Simulation summary

According to r²SCAN with HSE06 band edges, interstitial O in Ag2Ta4O11 (space group R-3c) (remark: further charges may be stable) has a number of unpaired electrons (q = +2) of 0.00, a number of unpaired electrons (q = +1) of 1, a number of unpaired electrons (q = 0) of 0.00 and a number of unpaired electrons (q = -2) of 0.00.